Computed values

Calculations on the (100) surface of Sn4PbS5 (I4) (slab thickness = 9.1 Å) with DFT-HSE06 yield a mean distance to the nearest neighbour of 2.612 Å, a distance between the film's outermost nuclei of 8.431 Å and a shortest distance between two atoms of 2.528 Å. With DFT-r2SCAN, we obtain for the (100) surface of CuPd2Zr (I4/mmm) (slab thickness = 3.9 Å) a mean distance to the nearest neighbour of 2.705 Å, a distance between the film's outermost nuclei of 1.957 Å and a shortest distance between two atoms of 2.696 Å. With DFT-r2SCAN, we obtain for the (11-20) surface of SnLiS2 (R-3m) (slab thickness = 9.4 Å) a mean distance to the nearest neighbour of 2.515 Å, a distance between the film's outermost nuclei of 7.789 Å and a shortest distance between two atoms of 2.430 Å. With DFT-r2SCAN, we obtain for the (001) surface of AuTi2 (I4/mmm) (slab thickness = 5.6 Å) a mean distance to the nearest neighbour of 2.809 Å, a distance between the film's outermost nuclei of 3.662 Å and a shortest distance between two atoms of 2.809 Å. With DFT-r2SCAN, we obtain for the (010) surface of ordered NiGe0.25Si0.75 (Pmn21) (slab thickness = 10.4 Å) a mean distance to the nearest neighbour of 2.262 Å, a distance between the film's outermost nuclei of 9.482 Å and a shortest distance between two atoms of 2.223 Å. With r2SCAN+D3(BJ), we obtain for a sheet of ZrTi2Sn2Se10 (C2/m) (2 layers) a mean distance to the nearest neighbour of 2.608 Å, a height between the outermost atoms of 9.423 Å and a mean spacing of the layers of 6.175 Å. Calculations on the (110) surface of Al4NiPtRu2 (P4/mmm) (slab thickness = 4.3 Å) with DFT-r2SCAN yield a mean distance to the nearest neighbour of 2.498 Å, a distance between the film's outermost nuclei of 2.191 Å and a shortest distance between two atoms of 2.426 Å. Calculations on the (010) surface of Sc3NO3 (P21/m) (slab thickness = 4.7 Å) with DFT-HSE06 yield a mean distance to the nearest neighbour of 2.001 Å, a distance between the film's outermost nuclei of 5.261 Å and a shortest distance between two atoms of 1.906 Å. Calculations on the (100) surface of SnNiRhLaAs (P4/nmm) (slab thickness = 4.3 Å) with DFT-r2SCAN yield a mean distance to the nearest neighbour of 2.515 Å, a distance between the film's outermost nuclei of 2.630 Å and a shortest distance between two atoms of 2.326 Å. Calculations on the (001) surface of Mg4ScSe5 (I4/mmm) (13.7 Å film) with DFT-r2SCAN yield a mean distance to the nearest neighbour of 2.698 Å, a distance between the film's outermost nuclei of 11.26 Å and a shortest distance between two atoms of 2.647 Å. With DFT-r2SCAN, we obtain for the (010) surface of CuPdLa2 (Amm2) (slab thickness = 5.9 Å) a mean distance to the nearest neighbour of 2.891 Å, a distance between the film's outermost nuclei of 3.890 Å and a shortest distance between two atoms of 2.748 Å. With DFT-r2SCAN, we obtain for the (010) surface of Pt5Al (Cmmm) (17.5 Å film) a mean distance to the nearest neighbour of 2.686 Å, a distance between the film's outermost nuclei of 15.41 Å and a shortest distance between two atoms of 2.626 Å. With DFT-r2SCAN, we obtain for the (11-20) surface of ZnBaGe (P63/mmc) (slab thickness = 8.8 Å) a mean distance to the nearest neighbour of 2.720 Å, a distance between the film's outermost nuclei of 6.938 Å and a shortest distance between two atoms of 2.388 Å. Calculations on the (001) surface of Ni2Pt (Cmcm) (slab thickness = 9.2 Å) with DFT-r2SCAN yield a mean distance to the nearest neighbour of 2.497 Å, a distance between the film's outermost nuclei of 7.412 Å and a shortest distance between two atoms of 2.439 Å. Calculations on the (010) surface of Fe2NiB (Pnma) (9.8 Å film) with DFT-PBEsol yield a mean distance to the nearest neighbour of 2.024 Å, a distance between the film's outermost nuclei of 8.755 Å and a shortest distance between two atoms of 1.986 Å. With DFT-r2SCAN, we obtain for the (110) surface of Ag7In3 (C2/m) (8.1 Å film) a mean distance to the nearest neighbour of 2.843 Å, a distance between the film's outermost nuclei of 6.920 Å and a shortest distance between two atoms of 2.824 Å. Calculations on Pt4PdFe4 (I4/mmm) with DFT-r2SCAN (remark: doubtful: the cell's symmetry or starting geometry may have kept it from a lower structure) yield a mean distance to the nearest neighbour of 2.645 Å, a lattice constant a of 8.008 Å and a lattice constant c of 3.975 Å. Calculations on the (010) surface of Na2HgF4 (C2/m) (6.8 Å film) with DFT-r2SCAN yield a mean distance to the nearest neighbour of 2.141 Å, a distance between the film's outermost nuclei of 5.354 Å and a shortest distance between two atoms of 2.061 Å. With DFT-PBEsol, we obtain for a (11-20) slab of ZnTaTiC (film thickness ~9 Å, plane indexed on the ordered lattice, Zr replacing the outermost Ti atoms) a mean distance to the nearest neighbour of 2.184 Å, a height between the outermost atoms of 7.982 Å and a distance from a replaced site to the nearest atom of the rest of the film of 2.130 Å. With DFT-HSE06, we obtain for the (100) surface of AgAlS2 (Pna21) (6.6 Å film) a mean distance to the nearest neighbour of 2.282 Å, a distance between the film's outermost nuclei of 3.895 Å and a shortest distance between two atoms of 2.221 Å. Calculations on the (100) surface of LaCN2F (Cmcm) (5.8 Å film) with DFT-r2SCAN yield a mean distance to the nearest neighbour of 1.681 Å, a distance between the film's outermost nuclei of 3.984 Å and a shortest distance between two atoms of 1.219 Å. With DFT-PBEsol, we obtain for the (100) surface of NiVBaP2 (I-4m2) (slab thickness = 7.7 Å) a mean distance to the nearest neighbour of 2.437 Å, a distance between the film's outermost nuclei of 6.316 Å and a shortest distance between two atoms of 2.180 Å. With DFT-r2SCAN, we obtain for the (10-10) surface of Y3PTe2 (P-3m1) (slab thickness = 14.3 Å) a mean distance to the nearest neighbour of 2.886 Å, a distance between the film's outermost nuclei of 13.59 Å and a shortest distance between two atoms of 2.721 Å. Calculations on the (010) surface of Y6AsSe5 (C2/m) (slab thickness = 18.1 Å) with DFT-r2SCAN yield a mean distance to the nearest neighbour of 2.826 Å, a distance between the film's outermost nuclei of 16.55 Å and a shortest distance between two atoms of 2.746 Å.